Relaxed structures from a DFT study of atomic H adsorbed on Al/Rh-terminated RhAl(110) precovered with 3.0 N(CH3)2 per nm²

They can include metastable forms and reference structures, such as a clean host or a free molecule. Learned potentials proposed many of the starting structures, and made any amorphous part.

A slab (Al32C6H19N3Rh32), relaxed in rev-vdW-DF2 with the first 32 atoms held:
92
Lattice="10.3569 0 0 -3.4523 9.7646 0 0 0 22.5" pbc="T T F"
Rh 0.863 1.221 6
Al 3.452 1.221 6
Rh 6.042 1.221 6
Al 8.631 1.221 6
Al 0 3.662 6
Rh 2.589 3.662 6
Al 5.178 3.662 6
Rh 7.768 3.662 6
Rh -0.863 6.103 6
Al 1.726 6.103 6
Rh 4.315 6.103 6
Al 6.905 6.103 6
Al -1.726 8.544 6
Rh 0.863 8.544 6
Al 3.452 8.544 6
Rh 6.042 8.544 6
Al 0 0 8.114
Rh 2.589 0 8.114
Al 5.178 0 8.114
Rh 7.768 0 8.114
Rh -0.863 2.441 8.114
Al 1.726 2.441 8.114
Rh 4.315 2.441 8.114
Al 6.905 2.441 8.114
Al -1.726 4.882 8.114
Rh 0.863 4.882 8.114
Al 3.452 4.882 8.114
Rh 6.042 4.882 8.114
Rh -2.589 7.324 8.114
Al 0 7.324 8.114
Rh 2.589 7.324 8.114
Al 5.179 7.324 8.114
Rh 0.872 1.206 10.18
Al 3.459 1.219 10.23
Rh 6.044 1.201 10.219
Al 8.619 1.188 10.244
Al -0.01 3.657 10.238
Rh 2.575 3.667 10.172
Rh 7.766 3.679 10.195
Rh -0.852 6.081 10.202
Al 1.718 6.085 10.228
Rh 4.344 6.096 10.208
Al 6.909 6.108 10.25
Rh 6.023 8.544 10.213
Al -1.715 8.555 10.219
Rh 0.879 8.563 10.186
Al 5.193 3.664 10.258
Al 3.46 8.54 10.255
Rh 9.49 2.377 12.205
Rh 2.587 7.252 12.198
Rh -2.515 7.354 12.198
Rh 2.639 0.05 12.3
Al 1.728 2.408 12.348
Rh 4.285 2.413 12.258
Al 6.918 2.467 12.292
Rh 0.887 4.763 12.314
Al 3.441 4.825 12.295
Rh 6.168 4.886 12.324
Al 0.033 7.371 12.282
Rh 4.35 9.643 12.343
Al -3.437 9.737 12.419
Al 5.213 0.015 12.585
Al -1.666 4.925 12.594
Al 5.176 7.258 12.597
H 3.636 1.073 13.415
N 2.93 9.737 14.146
N -0.471 4.862 14.156
N 5.59 6.141 14.163
H -0.805 2.748 14.329
H 2.715 7.614 14.323
H 7.489 7.106 14.373
H 6.426 2.064 14.585
H 3.67 5.299 14.594
H -0.278 6.94 14.617
C -0.494 3.622 14.948
C 6.74 6.553 14.981
C 2.911 8.511 14.955
C 6.542 1.087 15.084
C 4.642 5.496 15.078
C -0.159 5.949 15.088
H 0.5 3.39 15.374
H 5.036 4.532 15.446
H 7.246 5.678 15.43
H 0.878 5.869 15.462
H 3.875 8.353 15.472
H 7.535 1.06 15.569
H 2.106 8.562 15.717
H -1.223 3.708 15.781
H 6.415 7.228 15.8
H 5.762 1.043 15.871
H -0.842 5.923 15.96
H 4.44 6.148 15.952

A slab (Al32C6H19N3Rh32), relaxed in rev-vdW-DF2 with the first 32 atoms held:
92
Lattice="10.3569 0 0 -3.4523 9.7646 0 0 0 22.5" pbc="T T F"
Rh 0.863 1.221 6
Al 3.452 1.221 6
Rh 6.042 1.221 6
Al 8.631 1.221 6
Al 0 3.662 6
Rh 2.589 3.662 6
Al 5.178 3.662 6
Rh 7.768 3.662 6
Rh -0.863 6.103 6
Al 1.726 6.103 6
Rh 4.315 6.103 6
Al 6.905 6.103 6
Al -1.726 8.544 6
Rh 0.863 8.544 6
Al 3.452 8.544 6
Rh 6.042 8.544 6
Al 0 0 8.114
Rh 2.589 0 8.114
Al 5.178 0 8.114
Rh 7.768 0 8.114
Rh -0.863 2.441 8.114
Al 1.726 2.441 8.114
Rh 4.315 2.441 8.114
Al 6.905 2.441 8.114
Al -1.726 4.882 8.114
Rh 0.863 4.882 8.114
Al 3.452 4.882 8.114
Rh 6.042 4.882 8.114
Rh -2.589 7.324 8.114
Al 0 7.324 8.114
Rh 2.589 7.324 8.114
Al 5.179 7.324 8.114
Rh 0.874 1.201 10.216
Al 3.444 1.19 10.246
Rh 6.059 1.203 10.179
Al 8.649 1.233 10.235
Al 5.173 3.65 10.24
Al 0.017 3.67 10.242
Rh 2.588 3.679 10.196
Rh 7.749 3.669 10.17
Rh -0.836 6.101 10.207
Al 1.729 6.105 10.248
Rh 4.332 6.073 10.207
Al 6.897 6.086 10.231
Rh 0.841 8.545 10.213
Al 3.456 8.543 10.214
Rh 6.039 8.573 10.185
Al -1.728 8.544 10.257
Rh 4.33 2.368 12.203
Rh -0.843 2.461 12.22
Rh 2.655 7.338 12.194
Rh 7.762 7.262 12.198
Al 1.758 2.465 12.299
Rh 6.077 4.741 12.322
Al 8.617 4.841 12.289
Rh 0.989 4.884 12.322
Al 5.22 7.357 12.282
Rh -0.838 9.647 12.345
Rh 4.37 9.762 12.31
Al 6.949 2.365 12.373
Al 1.743 9.735 12.403
Al -0.011 0.055 12.637
Al 3.512 4.911 12.585
Al -0.007 7.259 12.592
H 7.444 0.342 13.86
N 4.708 4.859 14.147
N 0.409 6.139 14.156
N -2.251 9.752 14.163
H 4.384 2.746 14.335
H -2.48 7.631 14.33
H 2.306 7.11 14.359
H 1.268 2.076 14.608
H -1.507 5.292 14.594
H 4.882 6.944 14.596
C 4.685 3.625 14.951
C 1.56 6.556 14.97
C -2.26 8.521 14.964
C 1.388 1.098 15.104
C -0.535 5.496 15.076
C 5.011 5.956 15.071
H 5.676 3.403 15.386
H 2.07 5.684 15.419
H 6.048 5.888 15.444
H -0.136 4.537 15.451
H -1.283 8.353 15.453
H 2.391 1.063 15.567
H 7.313 8.572 15.749
H 3.949 3.716 15.777
H 1.236 7.232 15.789
H 0.625 1.054 15.907
H 4.328 5.93 15.944
H -0.74 6.151 15.947

A slab (Al32C6H19N3Rh32), relaxed in rev-vdW-DF2 with the first 32 atoms held:
92
Lattice="10.3569 0 0 -3.4523 9.7646 0 0 0 22.5" pbc="T T F"
Rh 0.863 1.221 6
Al 3.452 1.221 6
Rh 6.042 1.221 6
Al 8.631 1.221 6
Al 0 3.662 6
Rh 2.589 3.662 6
Al 5.178 3.662 6
Rh 7.768 3.662 6
Rh -0.863 6.103 6
Al 1.726 6.103 6
Rh 4.315 6.103 6
Al 6.905 6.103 6
Al -1.726 8.544 6
Rh 0.863 8.544 6
Al 3.452 8.544 6
Rh 6.042 8.544 6
Al 0 0 8.114
Rh 2.589 0 8.114
Al 5.178 0 8.114
Rh 7.768 0 8.114
Rh -0.863 2.441 8.114
Al 1.726 2.441 8.114
Rh 4.315 2.441 8.114
Al 6.905 2.441 8.114
Al -1.726 4.882 8.114
Rh 0.863 4.882 8.114
Al 3.452 4.882 8.114
Rh 6.042 4.882 8.114
Rh -2.589 7.324 8.114
Al 0 7.324 8.114
Rh 2.589 7.324 8.114
Al 5.179 7.324 8.114
Rh 0.873 1.206 10.173
Al 3.438 1.205 10.229
Rh 6.052 1.239 10.183
Al 8.626 1.23 10.228
Rh 2.573 3.685 10.209
Rh 7.748 3.659 10.215
Rh -0.845 6.106 10.195
Rh 4.323 6.086 10.212
Al 6.879 6.082 10.244
Al -1.726 8.531 10.238
Rh 0.84 8.545 10.203
Rh 6.027 8.549 10.181
Al 3.46 8.557 10.22
Al -0.002 3.675 10.257
Al 5.173 3.667 10.256
Al 1.731 6.107 10.25
Rh 4.248 2.416 12.198
Rh 7.705 7.302 12.205
Rh 2.595 7.402 12.199
Al 5.209 0.048 12.286
Rh 7.779 0.086 12.295
Al 1.673 2.408 12.295
Rh 9.465 2.421 12.251
Al -1.708 4.903 12.294
Rh 5.915 4.875 12.343
Rh 0.827 5.002 12.323
Rh -0.987 9.745 12.314
Al 5.148 7.335 12.413
Al 6.87 9.757 12.351
Al 6.913 2.482 12.596
Al 3.391 4.857 12.599
Al 0.02 7.392 12.591
H 8.872 1.005 13.406
N 6.481 3.568 14.156
N 2.202 4.871 14.166
N -0.44 8.496 14.154
H 4.554 2.651 14.328
H -2.324 7.48 14.327
H 2.478 6.983 14.375
H 2.051 2.78 14.594
H 8.437 4.306 14.595
H 1.457 9.364 14.619
C -1.601 8.059 14.948
C 5.326 3.148 14.96
C 2.205 6.093 14.984
C 1.909 3.762 15.079
C 7.474 4.099 15.095
C 0.481 9.15 15.088
H 0.868 3.81 15.445
H 1.211 6.279 15.43
H -2.147 8.917 15.38
H 3.514 0.338 15.46
H 4.845 4.011 15.457
H 7.118 5.033 15.567
H 5.637 2.42 15.738
H 2.948 6.011 15.804
H -1.275 7.395 15.776
H 7.686 3.357 15.891
H 2.588 3.788 15.956
H 0.681 8.497 15.961

A slab (Al32C6H19N3Rh32), relaxed in rev-vdW-DF2 with the first 32 atoms held:
92
Lattice="10.3569 0 0 -3.4523 9.7646 0 0 0 22.5" pbc="T T F"
Rh 0.863 1.221 6
Al 3.452 1.221 6
Rh 6.042 1.221 6
Al 8.631 1.221 6
Al 0 3.662 6
Rh 2.589 3.662 6
Al 5.178 3.662 6
Rh 7.768 3.662 6
Rh -0.863 6.103 6
Al 1.726 6.103 6
Rh 4.315 6.103 6
Al 6.905 6.103 6
Al -1.726 8.544 6
Rh 0.863 8.544 6
Al 3.452 8.544 6
Rh 6.042 8.544 6
Al 0 0 8.114
Rh 2.589 0 8.114
Al 5.178 0 8.114
Rh 7.768 0 8.114
Rh -0.863 2.441 8.114
Al 1.726 2.441 8.114
Rh 4.315 2.441 8.114
Al 6.905 2.441 8.114
Al -1.726 4.882 8.114
Rh 0.863 4.882 8.114
Al 3.452 4.882 8.114
Rh 6.042 4.882 8.114
Rh -2.589 7.324 8.114
Al 0 7.324 8.114
Rh 2.589 7.324 8.114
Al 5.179 7.324 8.114
Rh 0.849 1.226 10.172
Rh 6.04 1.238 10.195
Al 8.62 1.216 10.238
Al -0.009 3.643 10.228
Rh 7.778 3.641 10.202
Rh 2.618 3.655 10.208
Al 5.183 3.667 10.25
Rh -0.847 6.122 10.186
Rh 4.297 6.103 10.213
Al 6.916 6.114 10.22
Al -1.72 8.543 10.23
Rh 0.865 8.524 10.219
Al 3.44 8.512 10.244
Rh 6.05 8.529 10.18
Al 3.467 1.223 10.258
Al 1.734 6.099 10.255
Rh 0.86 4.81 12.197
Rh 6.115 4.914 12.198
Rh 4.311 9.702 12.205
Al 5.191 0.026 12.292
Rh 9.516 2.322 12.314
Al 1.714 2.382 12.296
Rh 4.443 2.445 12.324
Al -1.693 4.93 12.281
Rh 2.625 7.203 12.342
Rh -2.539 7.376 12.3
Rh -0.893 9.736 12.258
Al 6.906 9.732 12.349
Al 5.194 7.297 12.419
Al 6.964 2.483 12.595
Al 3.448 4.816 12.597
Al 0.035 7.335 12.582
H -1.543 8.399 13.418
N 1.203 7.295 14.144
N 8.16 2.427 14.158
N 3.862 3.7 14.164
H 7.832 0.314 14.341
H 1.005 5.171 14.321
H 5.757 4.672 14.371
H 1.947 2.847 14.595
H 8.345 4.508 14.612
H 1.221 9.387 14.582
C 8.14 1.19 14.956
C 5.011 4.117 14.98
C 1.195 6.069 14.953
C 2.918 3.053 15.08
C 8.47 3.519 15.085
C 1.352 8.412 15.082
H 9.133 0.964 15.385
H 5.52 3.245 15.43
H 3.318 2.092 15.452
H -0.849 3.445 15.456
H 2.162 5.919 15.467
H 2.346 8.398 15.566
H 0.393 6.113 15.719
H 7.409 1.279 15.787
H 4.684 4.792 15.798
H 0.574 8.359 15.871
H 7.79 3.493 15.96
H 2.712 3.705 15.952

A slab (Al32C6H19N3Rh32), relaxed in rev-vdW-DF2 with the first 32 atoms held:
92
Lattice="10.3569 0 0 -3.4523 9.7646 0 0 0 22.5" pbc="T T F"
Rh 0.863 1.221 6
Al 3.452 1.221 6
Rh 6.042 1.221 6
Al 8.631 1.221 6
Al 0 3.662 6
Rh 2.589 3.662 6
Al 5.178 3.662 6
Rh 7.768 3.662 6
Rh -0.863 6.103 6
Al 1.726 6.103 6
Rh 4.315 6.103 6
Al 6.905 6.103 6
Al -1.726 8.544 6
Rh 0.863 8.544 6
Al 3.452 8.544 6
Rh 6.042 8.544 6
Al 0 0 8.114
Rh 2.589 0 8.114
Al 5.178 0 8.114
Rh 7.768 0 8.114
Rh -0.863 2.441 8.114
Al 1.726 2.441 8.114
Rh 4.315 2.441 8.114
Al 6.905 2.441 8.114
Al -1.726 4.882 8.114
Rh 0.863 4.882 8.114
Al 3.452 4.882 8.114
Rh 6.042 4.882 8.114
Rh -2.589 7.324 8.114
Al 0 7.324 8.114
Rh 2.589 7.324 8.114
Al 5.179 7.324 8.114
Rh 0.844 1.228 10.17
Al 3.469 1.229 10.242
Rh 6.04 1.238 10.196
Al 8.625 1.208 10.24
Al -0.009 3.645 10.231
Rh 7.783 3.631 10.207
Rh 2.616 3.659 10.207
Al 5.181 3.664 10.248
Rh -0.866 6.132 10.185
Rh 4.293 6.104 10.213
Al 6.907 6.102 10.215
Rh 0.873 8.524 10.216
Al 3.444 8.514 10.246
Rh 6.059 8.526 10.179
Al -1.709 8.556 10.235
Al 1.724 6.103 10.257
Rh 2.608 0.02 12.22
Rh 0.856 4.82 12.197
Rh 6.106 4.896 12.194
Rh 4.329 9.692 12.203
Al 5.209 0.024 12.3
Rh 9.529 2.3 12.322
Al 1.711 2.4 12.288
Rh 4.439 2.444 12.322
Al -1.687 4.916 12.281
Rh 2.612 7.206 12.345
Rh -2.536 7.322 12.31
Al 5.193 7.294 12.404
Al -3.41 9.688 12.373
Al 6.963 2.47 12.585
Al 3.443 4.819 12.591
Al -0.014 7.377 12.634
H 7.468 7.656 13.867
N 8.159 2.419 14.148
N 3.857 3.7 14.156
N 1.194 7.309 14.162
H 7.843 0.304 14.336
H 0.964 5.188 14.327
H 5.754 4.671 14.36
H 1.941 2.853 14.593
H 8.327 4.505 14.597
H 1.258 9.398 14.607
C 8.138 1.186 14.952
C 5.008 4.117 14.971
C 1.18 6.078 14.963
C 2.912 3.057 15.076
C 8.46 3.517 15.071
C 1.377 8.419 15.104
H 9.129 0.968 15.391
H 5.518 3.245 15.419
H -0.859 3.453 15.445
H 3.312 2.097 15.45
H 2.154 5.909 15.457
H 2.378 8.385 15.57
H 0.392 6.129 15.742
H 7.399 1.274 15.776
H 4.683 4.793 15.789
H 7.778 3.489 15.945
H 2.709 3.712 15.947
H 0.611 8.376 15.904

A slab (Al32C6H18N3Rh32), relaxed in rev-vdW-DF2 with the first 32 atoms held:
91
Lattice="10.3569 0 0 -3.4523 9.7646 0 0 0 22.5" pbc="T T F"
Rh 0.863 1.221 6
Al 3.452 1.221 6
Rh 6.042 1.221 6
Al 8.631 1.221 6
Al 0 3.662 6
Rh 2.589 3.662 6
Al 5.178 3.662 6
Rh 7.768 3.662 6
Rh -0.863 6.103 6
Al 1.726 6.103 6
Rh 4.315 6.103 6
Al 6.905 6.103 6
Al -1.726 8.544 6
Rh 0.863 8.544 6
Al 3.452 8.544 6
Rh 6.042 8.544 6
Al 0 0 8.114
Rh 2.589 0 8.114
Al 5.178 0 8.114
Rh 7.768 0 8.114
Rh -0.863 2.441 8.114
Al 1.726 2.441 8.114
Rh 4.315 2.441 8.114
Al 6.905 2.441 8.114
Al -1.726 4.882 8.114
Rh 0.863 4.882 8.114
Al 3.452 4.882 8.114
Rh 6.042 4.882 8.114
Rh -2.589 7.324 8.114
Al 0 7.324 8.114
Rh 2.589 7.324 8.114
Al 5.179 7.324 8.114
Rh 0.873 1.2 10.211
Al 3.441 1.187 10.249
Rh 6.045 1.214 10.179
Al 8.639 1.223 10.232
Al 0.017 3.668 10.242
Rh 2.592 3.675 10.202
Al 5.173 3.654 10.242
Rh 7.747 3.671 10.168
Rh -0.835 6.098 10.21
Rh 4.33 6.077 10.203
Al 6.897 6.085 10.234
Rh 0.841 8.546 10.213
Al 3.462 8.554 10.213
Rh 6.061 8.559 10.181
Al 1.73 6.105 10.251
Al -1.724 8.542 10.258
Rh 7.798 0.004 12.245
Rh -0.851 2.445 12.215
Rh 4.324 2.372 12.213
Rh 2.66 7.344 12.191
Rh 7.767 7.258 12.203
Al 1.746 2.458 12.302
Rh 6.072 4.75 12.32
Al 8.619 4.831 12.291
Rh 0.987 4.883 12.325
Al 5.217 7.366 12.287
Rh -0.847 9.642 12.348
Al 6.955 2.379 12.385
Al 1.735 9.729 12.413
Al -0.02 0.063 12.648
Al 3.512 4.926 12.59
Al 0.001 7.259 12.598
N 4.708 4.85 14.152
N 0.409 6.135 14.163
N -2.248 9.738 14.169
H 4.367 2.734 14.315
H -2.507 7.619 14.332
H 2.308 7.095 14.377
H 1.277 2.06 14.62
H -1.513 5.295 14.59
H 4.893 6.926 14.626
C 4.677 3.607 14.938
C 1.561 6.539 14.983
C -2.263 8.504 14.966
C 1.41 1.08 15.11
C -0.54 5.488 15.074
C 5.015 5.934 15.092
H 5.667 3.37 15.37
H -0.147 4.522 15.439
H 2.066 5.659 15.425
H -1.282 8.318 15.439
H 6.051 5.854 15.467
H 2.423 1.045 15.552
H 3.941 3.688 15.765
H 1.237 7.206 15.809
H 7.323 8.565 15.762
H 0.665 1.033 15.929
H 4.33 5.9 15.963
H -0.741 6.135 15.951
